crystal & symmetry & system & functional & remark & result \\
\hline
SbVS₄ & C2/m, no. 12 & - & PBEsol+DMFT & - & largest lasting moment of a d shell in the paramagnet 1.525 μB; largest instantaneous moment of a d shell 2.163 μB; mass enhancement of the quasiparticles 3.236 \\
Mn₁₃Si₃ & Pm3̄m, no. 221 & Mg-on-Mn substitution (Mg_{Mn}) (site 2 of 4), 1 in 26 & PBEsol+DMFT & doubtful: the result may owe much to the strain of another method's geometry & largest lasting moment of a d shell in the paramagnet 2.917 μB; largest instantaneous moment of a d shell 3.239 μB \\
PdPt₂Se₆ & P3̄1m, no. 162 & - & PBEsol+DMFT & - & largest lasting moment of a d shell in the paramagnet 0.057 μB; largest instantaneous moment of a d shell 0.944 μB; mass enhancement of the quasiparticles 1.030 \\
V₂CaO₄ & I4₁/amd, no. 141 & - & PBEsol+DMFT & - & largest lasting moment of a d shell in the paramagnet 1.952 μB; largest instantaneous moment of a d shell 2.146 μB \\
Cr₂Ba₃S₆ & R3̄c, no. 167 & - & PBEsol+DMFT & not the ground state & largest lasting moment of a d shell in the paramagnet 3.173 μB; largest instantaneous moment of a d shell 3.376 μB \\
Co₈WNb₂Ta & P3m1, no. 156 & - & PBEsol+DMFT & - & largest lasting moment of a d shell in the paramagnet 0.310 μB; largest instantaneous moment of a d shell 1.750 μB \\
AlTi₃C & Pm3̄m, no. 221 & Nb-on-Al substitution (Nb_{Al}), 25% Nb & PBEsol+DMFT & - & largest lasting moment of a d shell in the paramagnet 0.195 μB; largest instantaneous moment of a d shell 1.776 μB \\
Cu₂Y₂O₅ & C2/m, no. 12 & - & PBEsol+DMFT & - & largest lasting moment of a d shell in the paramagnet 0.566 μB; largest instantaneous moment of a d shell 0.873 μB; mass enhancement of the quasiparticles 5.986 \\